Calculated properties

## Ca₂Zn₃ (Immm)
DFT (PBEsol) results
electron-phonon resistivity at 300 K: 18.6 μΩ cm

## YCu₃Ge (P4mm), on the lattice of YPt3Ge
DFT (PBEsol) results
electron-phonon resistivity at 300 K: 61.1 μΩ cm

## MgYAg₂ (Fm-3m)
DFT (r2SCAN) results
electron-phonon resistivity at 300 K: 23.5 μΩ cm

## TaMo₂N₃ (R32)
DFT (PBEsol) results
electron-phonon resistivity at 300 K: 24.8 μΩ cm